K3CaMg2H9 in P-3m1, No. 164
functional: r²SCAN
r2SCAN Eg w/o SOC: 3.73 eV

Mg7Cu2Ga2 in C2/m, No. 12
functional: r²SCAN
density ρ: 3.54 g/cc